First-principles data

crystal, space group, system, method, remark, result
tetragonal VO, P4/nmm, -, LDA, -, density of states within about 0.2 eV of the Fermi energy 0.763 states/eV per atom; Fermi velocity averaged over the Fermi surface 3.406 10⁵ m/s
tetragonal Sc₄AsSe₄, I4/m, -, PBEsol, -, density of states within about 0.2 eV of the Fermi energy 0.282 states/eV per atom; shear modulus (VRH average) 45.97 GPa; Hill-averaged Young's modulus 112.6 GPa; elastic stiffness coefficient c11 146.1 GPa; elastic stiffness coefficient c12 24.39 GPa; elastic stiffness coefficient c13 25.05 GPa
(100)-oriented tetragonal ZrCo₂P₂ surface, I4/mmm, 3.7 Å thick film, r2SCAN, -, density of states within about 0.2 eV of the Fermi energy 0.752 states/eV per atom; near-EF spin polarization -0.07 %; maximum atom-resolved spin moment 0.054 Bohr magnetons
MgZnIn, -, "thin (112̄0)-oriented layer, approximately 9 Å thick, with Tl on the outermost In sites", vdW-DF3-opt1, -, density of states within about 0.2 eV of the Fermi energy 0.400 states/eV per atom
(110)-oriented tetragonal Li₄IrO₅ surface, I4/m, 9.4 Å thick film, r2SCAN, -, density of states within about 0.2 eV of the Fermi energy 0.529 states/eV per atom
orthorhombic WRh₂Co, Ama2, -, PBEsol, -, density of states within about 0.2 eV of the Fermi energy 0.700 states/eV per atom; near-EF spin polarization -0.58 %; shear modulus (VRH average) 148.8 GPa; Hill-averaged Young's modulus 383.6 GPa; maximum atom-resolved spin moment 0.635 Bohr magnetons; νH 0.289
(112̄0)-oriented rhombohedral PtPdSi₄ surface, R3̄m, 8.2 Å thick film, HSE06, -, density of states within about 0.2 eV of the Fermi energy 0.149 states/eV per atom
trigonal MgLaPd₂Ge₂, P3̄m1, -, r2SCAN, -, density of states within about 0.2 eV of the Fermi energy 0.500 states/eV per atom
tetragonal WCo₃, I4/mmm, -, optPBE-vdW, -, density of states within about 0.2 eV of the Fermi energy 1.002 states/eV per atom; near-EF spin polarization 3.91 %; maximum atom-resolved spin moment 0.147 Bohr magnetons
YRuO4, P21/c, "(001) surface, 3.6 Å film", HSE06, -, density of states within about 0.2 eV of the Fermi energy 0.309 states/eV per atom
(100)-oriented tetragonal MgPt₂Al surface, I4/mmm, 8.2 Å thick film, HSE03+SOC, -, density of states within about 0.2 eV of the Fermi energy 0.328 states/eV per atom
monoclinic MnCo₂Se₆, C2/m, "2D sheet, thickness of 2 layers", HISS, -, density of states within about 0.2 eV of the Fermi energy 0.278 states/eV per atom; maximum atom-resolved spin moment 3.781 Bohr magnetons
(112̄0)-oriented rhombohedral Ni₂CuAl₅ surface, R3m, 4.2 Å thick film, r2SCAN, -, density of states within about 0.2 eV of the Fermi energy 0.699 states/eV per atom
Ba3Ni2O6, I4/mmm, "(101) surface, 11.4 Å film", PBEsol, -, density of states within about 0.2 eV of the Fermi energy 0.533 states/eV per atom; near-EF spin polarization 11.18 %; maximum atom-resolved spin moment 0.709 Bohr magnetons
Au₂Al, -, "thin (001)-oriented layer, approximately 11 Å thick, with Cu on the outermost Au sites", r2SCAN, -, density of states within about 0.2 eV of the Fermi energy 0.258 states/eV per atom
(100)-oriented orthorhombic Ca₃Ag₂Zn surface, Cmmm, 5.1 Å thick film, rev-vdW-DF2, -, density of states within about 0.2 eV of the Fermi energy 0.937 states/eV per atom
LaCuIn₂, -, "thin (001)-oriented layer, around 11 Å in thickness, indices relative to the ordered structure's axes, outermost In exchanged for Al", PBEsol, -, density of states within about 0.2 eV of the Fermi energy 0.703 states/eV per atom
PtCu2, P-3m1, "(10-10) surface, 6.9 Å film", HSE06, -, density of states within about 0.2 eV of the Fermi energy 0.337 states/eV per atom
Y3PtAl3Ge2, P-62m, "(10-10) surface, 6.0 Å film", LDA, -, density of states within about 0.2 eV of the Fermi energy 0.341 states/eV per atom
(101̄0)-oriented hexagonal Zr₆Ga₂Al surface, P6̄2m, 6.5 Å thick film, HSE06, -, density of states within about 0.2 eV of the Fermi energy 1.338 states/eV per atom
(001)-oriented monoclinic CrPd₃Au surface, C2/c, 9.0 Å thick film, r2SCAN, not the ground state, density of states within about 0.2 eV of the Fermi energy 0.924 states/eV per atom; near-EF spin polarization 62.57 %; maximum atom-resolved spin moment 3.790 Bohr magnetons
(100)-oriented tetragonal YCo₂BGe surface, I4mm, 5.6 Å thick film, vdW-DF3-opt1, -, density of states within about 0.2 eV of the Fermi energy 0.792 states/eV per atom
monoclinic ordered InAs₀.₄Sb₀.₆, C2/m, -, PBEsol, -, density of states within about 0.2 eV of the Fermi energy 0.553 states/eV per atom
Pd3AuCu, C2/c, -, LDA (VWN), -, density of states within about 0.2 eV of the Fermi energy 1.131 states/eV per atom
(001)-oriented monoclinic Ti₂TaW₂Mo₄ surface, C2/m, 6.7 Å thick film, EV93, -, density of states within about 0.2 eV of the Fermi energy 1.107 states/eV per atom
Mg8Bi, I4/mmm, "(100) surface, 9.7 Å film", PBEsol, -, density of states within about 0.2 eV of the Fermi energy 0.447 states/eV per atom
Mg2GaGe, P21/m, "(010) surface, 7.9 Å film", AM05, -, density of states within about 0.2 eV of the Fermi energy 0.420 states/eV per atom
tetragonal Ta₂RuPt, I4/mmm, -, r2SCAN+D3(BJ)-ATM+SOC, -, density of states within about 0.2 eV of the Fermi energy 0.637 states/eV per atom; Fermi velocity averaged over the Fermi surface 5.702 10⁵ m/s
CaPdCuZn, R3m, -, r2SCAN+D3(BJ), -, density of states within about 0.2 eV of the Fermi energy 0.382 states/eV per atom; Fermi velocity averaged over the Fermi surface 8.150 10⁵ m/s
(100)-oriented tetragonal TiIn₃ surface, I4/mmm, 6.2 Å thick film, r2SCAN, doubtful, density of states within about 0.2 eV of the Fermi energy 0.940 states/eV per atom
MgHf4Zr5, P4/mmm, "(101) surface, 9.3 Å film", r2SCAN, -, density of states within about 0.2 eV of the Fermi energy 1.285 states/eV per atom
(001)-oriented tetragonal Rh₄InSn₆ surface, I4̄2m, 4.8 Å thick film, HISS, -, density of states within about 0.2 eV of the Fermi energy 0.397 states/eV per atom